Relaxed structures from a DFT study of Sc on Al's site at the threading edge (a-type) dislocation in AlN (P63mc)

They can include metastable forms and reference structures, such as a clean host or a free molecule. Learned potentials proposed many of the starting structures, and made any amorphous part.

The defect in the dipole's cell (Al339N340Sc, charge -2), relaxed in r2SCAN:
680
Lattice="26.4386 0 -0.0002 1.6211 26.9622 -0.0001 0 0 9.9566" pbc="T T T"
Al 19.947 22.045 0.024
N 8.988 9.064 1.827
N 22.206 16.204 1.838
N 23.547 18.998 1.805
N 20.91 19.073 1.791
N 20.082 21.935 1.83
N 24.192 21.879 1.845
N 18.901 0.188 1.899
N 22.174 0.151 1.9
N 25.489 0.271 1.898
N 2.37 0.435 1.898
N 15.576 0.377 1.899
N 5.685 0.605 1.9
N 12.256 0.577 1.899
N 8.97 0.676 1.902
N 20.557 2.82 1.897
N 23.793 2.831 1.898
N 0.632 2.942 1.899
N 17.312 2.904 1.899
N 3.947 3.11 1.901
N 14.009 3.085 1.902
N 7.306 3.314 1.904
N 10.654 3.307 1.904
N 19.001 5.52 1.896
N 22.178 5.479 1.895
N 25.366 5.521 1.897
N 2.156 5.649 1.902
N 15.796 5.642 1.902
N 5.452 5.866 1.91
N 12.513 5.864 1.911
N 8.98 6.255 1.937
N 20.657 8.188 1.886
N 23.721 8.182 1.886
N 17.616 8.289 1.887
N 26.776 8.273 1.888
N 3.339 8.461 1.885
N 14.631 8.474 1.885
N 6.215 8.749 1.863
N 11.76 8.755 1.863
N 22.195 10.88 1.875
N 25.182 10.933 1.878
N 19.214 10.958 1.876
N 1.691 11.115 1.882
N 16.278 11.15 1.88
N 4.595 11.368 1.878
N 13.377 11.384 1.876
N 7.49 11.619 1.864
N 10.484 11.623 1.864
N 20.722 13.608 1.86
N 23.68 13.583 1.863
N 17.814 13.828 1.871
N 26.6 13.77 1.874
N 3.067 14.019 1.88
N 14.904 14.05 1.877
N 5.993 14.232 1.877
N 11.978 14.245 1.875
N 8.986 14.309 1.875
N 25.092 16.401 1.858
N 19.333 16.486 1.85
N 1.541 16.677 1.877
N 16.428 16.725 1.871
N 4.481 16.875 1.88
N 13.485 16.899 1.877
N 7.475 16.98 1.881
N 10.491 16.987 1.88
N 26.362 19.328 1.873
N 18.041 19.379 1.857
N 2.883 19.51 1.881
N 15.066 19.55 1.874
N 5.913 19.63 1.884
N 8.975 19.679 1.885
N 12.036 19.651 1.882
N 16.872 22.134 1.865
N 27.427 22.058 1.885
N 4.198 22.218 1.889
N 7.378 22.316 1.891
N 10.541 22.336 1.889
N 13.699 22.275 1.885
N 22.154 24.401 1.905
N 18.745 24.638 1.893
N 25.55 24.564 1.897
N 2.431 24.734 1.894
N 15.438 24.836 1.891
N 5.712 24.891 1.895
N 8.958 24.978 1.896
N 12.187 24.961 1.894
Al 22.199 17.953 2.441
Al 18.923 1.992 2.476
Al 22.171 1.954 2.477
Al 25.451 2.059 2.478
Al 2.319 2.221 2.479
Al 15.629 2.167 2.479
Al 5.654 2.404 2.479
Al 12.301 2.376 2.479
Al 8.979 2.486 2.479
Al 20.58 4.616 2.48
Al 23.777 4.626 2.48
Al 0.566 4.73 2.483
Al 17.376 4.7 2.481
Al 3.841 4.894 2.486
Al 14.118 4.873 2.485
Al 7.203 5.102 2.504
Al 10.766 5.095 2.505
Al 19.105 7.317 2.483
Al 22.186 7.275 2.482
Al 25.275 7.316 2.484
Al 1.907 7.438 2.488
Al 16.054 7.436 2.486
Al 4.907 7.629 2.491
Al 13.067 7.629 2.49
Al 7.734 7.933 2.497
Al 10.244 7.936 2.498
Al 20.684 9.983 2.48
Al 23.701 9.975 2.481
Al 17.692 10.088 2.481
Al 26.707 10.068 2.484
Al 3.224 10.259 2.484
Al 14.751 10.277 2.481
Al 6.125 10.525 2.481
Al 11.852 10.532 2.48
Al 8.989 10.762 2.479
Al 22.193 12.666 2.473
Al 25.182 12.72 2.478
Al 19.216 12.751 2.474
Al 1.68 12.914 2.48
Al 16.298 12.956 2.476
Al 4.59 13.158 2.482
Al 13.387 13.177 2.479
Al 7.506 13.371 2.484
Al 10.47 13.376 2.483
Al 20.702 15.387 2.464
Al 23.69 15.356 2.469
Al 17.824 15.635 2.471
Al 26.6 15.565 2.475
Al 3.061 15.816 2.48
Al 14.914 15.851 2.476
Al 6.001 16.009 2.484
Al 11.971 16.022 2.481
Al 8.986 16.081 2.483
Al 25.013 18.197 2.46
Al 19.423 18.297 2.476
Al 1.447 18.478 2.478
Al 16.516 18.528 2.473
Al 4.423 18.662 2.48
Al 13.533 18.688 2.477
Al 7.454 18.762 2.481
Al 10.502 18.77 2.48
Sc 22.316 20.726 2.483
Al 18.439 21.144 2.459
Al 25.844 21.082 2.454
Al 2.632 21.286 2.467
Al 15.257 21.334 2.467
Al 5.81 21.413 2.474
Al 12.108 21.437 2.473
Al 8.965 21.464 2.476
Al 23.926 23.611 2.465
Al 20.378 23.651 2.476
Al 27.25 23.829 2.467
Al 17.046 23.905 2.467
Al 4.103 24 2.472
Al 7.351 24.103 2.475
Al 10.569 24.125 2.474
Al 13.788 24.06 2.471
Al 22.152 26.23 2.473
Al 25.477 26.345 2.474
Al 18.823 26.417 2.478
Al 2.362 26.515 2.475
Al 15.502 26.624 2.473
Al 5.677 26.68 2.475
Al 8.96 26.774 2.476
Al 12.218 26.757 2.474
N 7.702 7.845 4.349
N 10.275 7.845 4.35
N 8.989 10.732 4.337
N 23.689 15.338 4.342
N 20.689 15.352 4.339
N 22.144 17.962 4.306
N 25.06 18.135 4.333
N 19.373 18.234 4.349
N 18.253 21.169 4.339
N 18.919 2.017 4.388
N 22.174 1.979 4.388
N 25.455 2.088 4.388
N 15.625 2.195 4.389
N 2.324 2.255 4.389
N 5.66 2.434 4.394
N 12.293 2.408 4.394
N 8.977 2.512 4.394
N 20.582 4.629 4.384
N 23.779 4.642 4.384
N 0.565 4.749 4.386
N 17.378 4.715 4.386
N 3.838 4.917 4.391
N 14.12 4.894 4.391
N 7.219 5.136 4.398
N 10.746 5.13 4.399
N 19.109 7.312 4.375
N 22.187 7.274 4.376
N 25.273 7.316 4.376
N 1.894 7.431 4.375
N 16.067 7.425 4.375
N 4.877 7.604 4.369
N 13.097 7.602 4.369
N 20.681 9.968 4.368
N 23.704 9.962 4.369
N 17.685 10.067 4.37
N 26.713 10.053 4.371
N 3.232 10.236 4.372
N 14.744 10.252 4.371
N 6.131 10.495 4.362
N 11.847 10.501 4.361
N 22.193 12.645 4.357
N 19.202 12.722 4.36
N 25.192 12.7 4.362
N 1.7 12.886 4.368
N 16.28 12.925 4.367
N 4.607 13.133 4.369
N 13.371 13.15 4.367
N 7.515 13.348 4.359
N 10.461 13.353 4.359
N 26.624 15.528 4.359
N 17.801 15.594 4.36
N 3.081 15.79 4.37
N 14.895 15.823 4.366
N 6.012 15.991 4.368
N 11.958 16.004 4.367
N 8.985 16.066 4.367
N 1.471 18.452 4.366
N 16.484 18.503 4.362
N 4.435 18.65 4.373
N 13.514 18.674 4.37
N 7.457 18.756 4.374
N 10.495 18.763 4.373
N 22.992 20.623 4.412
N 25.956 21.093 4.383
N 2.661 21.294 4.382
N 15.201 21.342 4.374
N 5.817 21.421 4.381
N 12.091 21.443 4.377
N 8.962 21.471 4.38
N 20.392 23.661 4.38
N 23.913 23.65 4.397
N 27.263 23.871 4.386
N 4.111 24.028 4.385
N 17.026 23.95 4.382
N 7.354 24.124 4.385
N 10.565 24.144 4.384
N 13.776 24.086 4.383
N 22.15 26.261 4.392
N 18.821 26.442 4.388
N 25.481 26.379 4.39
N 2.371 26.554 4.387
N 5.684 26.712 4.389
N 15.491 26.662 4.386
N 8.961 26.8 4.389
N 12.212 26.784 4.388
Al 5.437 5.874 4.946
Al 12.53 5.868 4.945
Al 8.985 6.309 4.866
Al 8.989 9.005 4.949
Al 22.185 16.255 4.932
Al 23.532 18.981 4.942
Al 20.905 19.303 4.928
Al 18.066 19.383 4.939
Al 18.899 0.195 4.959
Al 22.17 0.16 4.96
Al 25.483 0.288 4.965
Al 15.584 0.385 4.962
Al 2.367 0.461 4.966
Al 5.685 0.626 4.965
Al 12.259 0.596 4.963
Al 8.972 0.692 4.963
Al 20.557 2.829 4.964
Al 23.791 2.845 4.964
Al 17.314 2.917 4.963
Al 0.628 2.962 4.965
Al 3.944 3.134 4.964
Al 14.014 3.102 4.962
Al 7.306 3.338 4.958
Al 10.657 3.329 4.957
Al 19.007 5.526 4.964
Al 22.178 5.487 4.966
Al 25.361 5.532 4.965
Al 15.81 5.648 4.961
Al 2.144 5.66 4.962
Al 20.659 8.188 4.968
Al 23.719 8.183 4.968
Al 17.621 8.282 4.968
Al 26.771 8.271 4.97
Al 3.331 8.448 4.971
Al 14.64 8.458 4.969
Al 6.219 8.716 4.963
Al 11.758 8.719 4.962
Al 22.194 10.879 4.967
Al 25.184 10.93 4.969
Al 19.21 10.952 4.967
Al 1.698 11.101 4.97
Al 16.273 11.135 4.967
Al 4.605 11.348 4.97
Al 13.369 11.363 4.968
Al 7.502 11.592 4.968
Al 10.475 11.596 4.968
Al 20.717 13.61 4.961
Al 23.676 13.591 4.962
Al 17.807 13.817 4.962
Al 26.609 13.757 4.967
Al 3.077 14.001 4.969
Al 14.896 14.034 4.965
Al 6.004 14.215 4.971
Al 11.97 14.228 4.969
Al 8.987 14.295 4.97
Al 25.09 16.391 4.957
Al 19.338 16.491 4.953
Al 1.539 16.662 4.965
Al 16.434 16.714 4.958
Al 4.484 16.862 4.971
Al 13.485 16.886 4.968
Al 7.477 16.972 4.972
Al 10.491 16.979 4.971
Al 26.335 19.309 4.957
Al 2.87 19.502 4.971
Al 15.074 19.545 4.964
Al 5.908 19.628 4.972
Al 12.039 19.648 4.969
Al 8.975 19.678 4.971
Al 20.037 21.74 4.979
Al 24.208 21.811 4.978
Al 16.835 22.149 4.966
Al 27.437 22.071 4.966
Al 4.195 22.23 4.969
Al 7.376 22.326 4.969
Al 10.54 22.344 4.968
Al 13.691 22.283 4.966
Al 22.138 24.392 4.952
Al 18.774 24.607 4.962
Al 25.527 24.563 4.963
Al 2.422 24.757 4.966
Al 5.71 24.91 4.967
Al 15.445 24.855 4.962
Al 8.959 24.993 4.966
Al 12.19 24.976 4.965
N 6.216 8.749 6.841
N 11.761 8.755 6.841
N 8.988 9.064 6.806
N 7.491 11.619 6.843
N 10.484 11.623 6.842
N 20.725 13.612 6.839
N 23.681 13.58 6.838
N 22.215 16.2 6.792
N 25.103 16.387 6.836
N 19.358 16.519 6.844
N 16.435 16.729 6.848
N 23.603 18.964 6.815
N 26.381 19.319 6.843
N 18.056 19.396 6.832
N 19.991 21.979 6.846
N 22.174 0.149 6.877
N 18.901 0.194 6.877
N 25.484 0.262 6.878
N 2.369 0.434 6.877
N 15.571 0.385 6.876
N 5.684 0.605 6.879
N 12.255 0.579 6.878
N 8.969 0.677 6.88
N 20.558 2.821 6.875
N 23.793 2.83 6.876
N 0.631 2.939 6.878
N 17.312 2.906 6.878
N 3.947 3.109 6.88
N 14.007 3.088 6.879
N 7.305 3.314 6.883
N 10.654 3.308 6.883
N 19.001 5.521 6.874
N 22.179 5.48 6.873
N 25.366 5.521 6.875
N 2.155 5.648 6.88
N 15.796 5.643 6.88
N 5.451 5.865 6.889
N 12.512 5.865 6.889
N 8.98 6.255 6.916
N 20.658 8.189 6.864
N 23.721 8.181 6.864
N 17.616 8.29 6.865
N 26.776 8.271 6.866
N 3.339 8.46 6.864
N 14.631 8.475 6.863
N 22.195 10.88 6.853
N 25.183 10.931 6.855
N 19.215 10.961 6.854
N 1.692 11.113 6.86
N 16.28 11.154 6.859
N 4.596 11.367 6.856
N 13.378 11.385 6.854
N 17.82 13.839 6.853
N 26.604 13.764 6.853
N 3.068 14.017 6.858
N 14.906 14.052 6.855
N 5.994 14.232 6.855
N 11.979 14.245 6.853
N 8.987 14.309 6.853
N 1.544 16.675 6.856
N 4.483 16.875 6.859
N 13.488 16.898 6.855
N 7.476 16.98 6.859
N 10.492 16.987 6.858
N 21.026 19.205 6.866
N 2.891 19.511 6.858
N 15.071 19.549 6.855
N 5.916 19.631 6.862
N 8.976 19.679 6.863
N 12.038 19.651 6.861
N 24.13 21.803 6.905
N 16.846 22.14 6.871
N 27.425 22.055 6.873
N 4.198 22.219 6.87
N 7.378 22.316 6.87
N 10.539 22.337 6.869
N 13.691 22.276 6.868
N 22.143 24.406 6.877
N 25.53 24.535 6.879
N 2.427 24.731 6.875
N 18.735 24.662 6.87
N 15.434 24.842 6.872
N 5.711 24.891 6.874
N 8.957 24.978 6.875
N 12.185 24.962 6.874
Al 22.195 12.666 7.449
Al 23.693 15.349 7.44
Al 20.715 15.392 7.437
Al 17.84 15.654 7.443
Al 22.225 17.928 7.4
Al 25.064 18.164 7.445
Al 19.486 18.363 7.401
Al 16.536 18.533 7.438
Al 22.645 20.496 7.367
Al 25.865 21.057 7.439
Al 18.437 21.171 7.403
Al 2.635 21.284 7.45
Al 15.246 21.333 7.443
Al 23.872 23.591 7.44
Al 20.363 23.653 7.404
Al 27.243 23.827 7.448
Al 17.051 23.915 7.434
Al 13.788 24.062 7.448
Al 22.149 26.231 7.442
Al 18.818 26.431 7.442
Al 18.924 1.995 7.453
Al 22.172 1.953 7.453
Al 25.448 2.054 7.456
Al 2.318 2.22 7.458
Al 15.627 2.172 7.455
Al 5.654 2.403 7.458
Al 12.301 2.378 7.457
Al 8.978 2.486 7.457
Al 20.581 4.616 7.458
Al 23.778 4.625 7.458
Al 0.565 4.728 7.461
Al 17.376 4.701 7.459
Al 3.84 4.893 7.464
Al 14.117 4.875 7.462
Al 7.202 5.102 7.483
Al 10.765 5.096 7.483
Al 19.105 7.317 7.461
Al 22.186 7.275 7.46
Al 25.275 7.316 7.462
Al 1.907 7.437 7.466
Al 16.054 7.438 7.464
Al 4.907 7.628 7.469
Al 13.067 7.631 7.468
Al 7.735 7.933 7.475
Al 10.245 7.937 7.476
Al 20.684 9.983 7.458
Al 23.702 9.975 7.458
Al 17.693 10.09 7.459
Al 26.707 10.067 7.462
Al 3.225 10.258 7.463
Al 14.752 10.28 7.46
Al 6.126 10.524 7.459
Al 11.853 10.533 7.458
Al 8.989 10.762 7.458
Al 25.183 12.717 7.454
Al 19.219 12.754 7.452
Al 1.683 12.91 7.459
Al 16.303 12.962 7.454
Al 4.591 13.157 7.46
Al 13.39 13.178 7.457
Al 7.507 13.371 7.463
Al 10.471 13.376 7.461
Al 26.609 15.555 7.454
Al 3.065 15.815 7.458
Al 14.921 15.853 7.451
Al 6.003 16.008 7.462
Al 11.974 16.022 7.459
Al 8.987 16.08 7.461
Al 1.464 18.476 7.453
Al 4.429 18.662 7.459
Al 13.537 18.687 7.453
Al 7.456 18.762 7.459
Al 10.504 18.77 7.458
Al 5.811 21.413 7.454
Al 12.105 21.436 7.453
Al 8.964 21.464 7.455
Al 4.102 24 7.452
Al 7.351 24.104 7.454
Al 10.569 24.126 7.453
Al 25.468 26.329 7.451
Al 2.36 26.513 7.454
Al 15.501 26.628 7.45
Al 5.677 26.68 7.454
Al 8.96 26.775 7.454
Al 12.217 26.758 7.453
N 4.877 7.604 9.348
N 13.097 7.604 9.348
N 7.703 7.845 9.328
N 10.275 7.845 9.328
N 20.681 9.967 9.346
N 23.705 9.96 9.347
N 26.715 10.05 9.349
N 17.684 10.068 9.347
N 14.744 10.254 9.349
N 6.131 10.495 9.34
N 11.848 10.502 9.339
N 8.989 10.732 9.315
N 22.195 12.64 9.335
N 19.201 12.722 9.337
N 25.2 12.69 9.339
N 1.701 12.887 9.347
N 16.282 12.931 9.344
N 4.608 13.133 9.347
N 13.372 13.151 9.345
N 7.515 13.349 9.338
N 10.462 13.353 9.337
N 20.696 15.344 9.316
N 23.709 15.309 9.317
N 26.624 15.532 9.339
N 17.812 15.611 9.332
N 3.081 15.791 9.348
N 14.9 15.826 9.343
N 6.013 15.992 9.347
N 11.961 16.004 9.345
N 8.986 16.067 9.345
N 22.226 17.855 9.26
N 25.056 18.145 9.315
N 19.425 18.279 9.292
N 1.464 18.453 9.345
N 16.515 18.508 9.336
N 13.527 18.674 9.348
N 22.636 20.603 9.332
N 18.413 21.152 9.342
N 20.384 23.742 9.347
N 18.92 2.026 9.366
N 22.176 1.983 9.366
N 25.453 2.085 9.365
N 15.622 2.204 9.367
N 2.322 2.252 9.367
N 5.659 2.432 9.372
N 12.293 2.408 9.372
N 8.978 2.511 9.373
N 20.582 4.632 9.362
N 23.78 4.643 9.362
N 0.565 4.748 9.364
N 17.377 4.718 9.364
N 3.837 4.916 9.369
N 14.118 4.896 9.37
N 7.218 5.135 9.377
N 10.746 5.13 9.377
N 19.109 7.313 9.354
N 22.187 7.274 9.354
N 25.273 7.315 9.354
N 1.895 7.43 9.353
N 16.067 7.426 9.353
N 3.232 10.236 9.35
N 4.432 18.651 9.352
N 7.457 18.757 9.353
N 10.499 18.764 9.351
N 25.865 21.065 9.356
N 2.634 21.291 9.362
N 15.246 21.334 9.353
N 5.811 21.421 9.36
N 12.105 21.441 9.357
N 8.964 21.47 9.359
N 23.868 23.65 9.359
N 17.045 23.945 9.356
N 27.245 23.859 9.363
N 4.105 24.024 9.364
N 7.353 24.123 9.363
N 10.568 24.142 9.362
N 13.784 24.081 9.36
N 22.15 26.279 9.368
N 25.474 26.37 9.365
N 2.366 26.548 9.366
N 18.815 26.475 9.362
N 5.682 26.709 9.367
N 15.494 26.66 9.366
N 8.961 26.798 9.367
N 12.213 26.782 9.366
Al 8.985 6.309 9.845
Al 18.9 0.211 9.938
Al 22.173 0.167 9.939
Al 25.479 0.284 9.942
Al 15.577 0.401 9.942
Al 2.365 0.457 9.944
Al 5.685 0.625 9.943
Al 12.26 0.594 9.941
Al 8.973 0.691 9.942
Al 20.558 2.833 9.942
Al 23.792 2.847 9.943
Al 17.313 2.921 9.941
Al 0.627 2.96 9.943
Al 3.944 3.133 9.942
Al 14.012 3.106 9.941
Al 7.306 3.338 9.936
Al 10.656 3.329 9.936
Al 19.007 5.527 9.943
Al 22.179 5.488 9.944
Al 25.362 5.532 9.943
Al 15.809 5.65 9.939
Al 2.144 5.659 9.94
Al 5.437 5.873 9.924
Al 12.529 5.87 9.923
Al 20.658 8.188 9.946
Al 23.72 8.182 9.947
Al 17.621 8.283 9.947
Al 26.772 8.269 9.948
Al 3.331 8.448 9.949
Al 14.64 8.46 9.947
Al 6.219 8.716 9.941
Al 11.758 8.72 9.94
Al 8.989 9.005 9.927
Al 22.194 10.875 9.946
Al 25.187 10.924 9.948
Al 19.209 10.951 9.945
Al 1.698 11.102 9.949
Al 16.274 11.138 9.945
Al 4.606 11.348 9.948
Al 13.369 11.364 9.946
Al 7.502 11.592 9.947
Al 10.475 11.596 9.946
Al 20.716 13.6 9.94
Al 23.685 13.572 9.943
Al 17.81 13.823 9.938
Al 26.609 13.758 9.945
Al 3.078 14.002 9.948
Al 14.896 14.035 9.944
Al 6.005 14.215 9.949
Al 11.97 14.228 9.947
Al 8.988 14.296 9.948
Al 22.211 16.187 9.938
Al 25.087 16.391 9.94
Al 19.349 16.49 9.922
Al 1.54 16.662 9.946
Al 16.435 16.713 9.939
Al 13.486 16.885 9.946
Al 10.492 16.979 9.949
Al 20.999 19.021 9.925
Al 23.519 18.975 9.923
Al 18.085 19.361 9.941
Al 15.089 19.537 9.943
Al 12.046 19.646 9.948
Al 8.976 19.677 9.95
Al 24.076 21.806 9.924
Al 16.88 22.141 9.934
Al 27.388 22.059 9.944
Al 4.182 22.227 9.946
Al 7.375 22.324 9.947
Al 10.546 22.342 9.946
Al 13.712 22.278 9.943
Al 22.149 24.434 9.936
Al 25.511 24.551 9.94
Al 2.413 24.748 9.944
Al 18.747 24.677 9.939
Al 5.707 24.907 9.945
Al 15.449 24.851 9.94
Al 8.96 24.991 9.944
Al 12.194 24.972 9.943
Al 4.484 16.862 9.95
Al 7.477 16.972 9.95
Al 26.329 19.302 9.951
Al 2.864 19.501 9.952
Al 5.906 19.627 9.951
